{"compound": "low-density a-InGaZnO4 model with ρ = 4.75 g·cm⁻³", "system": "O atom (bonded to 2 In and 1 Zn; 2.85 Å from the defect) at interstitial H (charge +1; as a hydroxyl; nearest metals Ga at 2.6 Å, In at 2.8 Å, Ga at 2.9 Å, Zn at 3.0 Å and Zn at 3.4 Å)", "method": "HSE06 on r²SCAN geometries", "remark": "such values missed their lab check; a learned potential made the glass; the sign means little, as η is near 1", "oxygen-17 quadrupolar coupling C_Q [MHz]": -5.70}